Within r²SCAN, W on La's site in cubic La2O3 (Ia-3) (on the 24d site with 6 O neighbours at a mean 2.45 Å) is found to have a W–O nearest-neighbour bond length for charge +3 of 1.90 Å, a W off-site displacement, q = +3 of 0.04 Å, a W–O nearest-neighbour bond length for charge +2 of 1.91 Å, a W off-site displacement, q = +2 of 0.01 Å, a W–O nearest-neighbour bond length for charge +1 of 1.84 Å and a W off-site displacement, q = +1 of 0.78 Å.